DFT results

With DFT (PBEsol), we obtain for tetragonal (P42/nmc) HfO2 with uncompensated vacancies on 1.56% of the O sites (clamped to the polar phase's (001) plane at 0% biaxial strain, in its own lowest orientation, Hf32O63 cell) (remark: not checked against measurements) a shortest lattice parameter of the pseudocubic cell of 5.017 Å, an intermediate pseudocubic lattice parameter of 5.040 Å and a maximum pseudocubic lattice parameter of 5.227 Å.